DFT results

Cd2ZnTe3 [P3m1], -0.5% biaxial strain in the (0001) plane | GGA-PBEsol | E(ε) − E(0): 0.388 meV atom⁻¹ | direction-averaged in-plane stress σ$_{ip}$ (positive for tension): -0.390 GPa
KNaHgTe2 [I-4m2] | LDA | enthalpy of formation: -0.68 eV per atom
rhombohedral CuLaSe$_{2}$ [R-3m, no. 166] | LDA | softest optical mode frequency at q = 0 (negative if unstable): 54.50 1/cm
hexagonal Br$_{2}$ILi [P6$_{3}$/mmc, no. 194], -2% uniaxial deformation along [1-100] | r²SCAN | theoretical E$_{g}$^dir: 0.893 eV
cubic LiPdTiTl [F-43m, no. 216] | AM05 | average volume per atom: 15.9 Å^3/atom
monoclinic BaO$_{3}$S [P2$_{1}$/m, no. 11], at the lattice parameters of BaSeO$_{3}$ | HSE06+BSE | binding energy of the lowest Q = 0 exciton: 1.167 eV | lowest bright exciton energy: 4.769 eV | BSE refractive index at 589 nm: 1.847
rhombohedral In$_{2}$MgP$_{2}$ [R-3m, no. 166] | vdW-DF-cx | electronic density of states near the Fermi level (within about 0.2 eV): 0.077 states/eV per atom
orthorhombic CuNiTaW [Pmmm, no. 47] | HSE | incompressibility: 227 GPa
RbKAuAs [P21/m], -0.75% biaxial strain in the (010) plane | r²SCAN | softest optical mode frequency at q = 0 (negative if unstable): 42.36 1/cm
tetragonal Al$_{2}$GaN$_{5}$Tl$_{2}$ [I-4m2, no. 119] | r²SCAN (remark: doubtful: the gap is so narrow that the bands may be inverted) | average electron effective mass: 0.05 m_e
trigonal BaCa$_{2}$NbO$_{9}$SrTa [P3m1, no. 156] | MACE-MPA-0 (machine-learned potential) | enthalpy of formation: -3.00 eV per atom
orthorhombic ordered Sn$_{0.75}$Ge$_{0.25}$O$_{2}$ [Cmmm, no. 65] | HISS+SOC | theoretical electronic band gap: 4.42 eV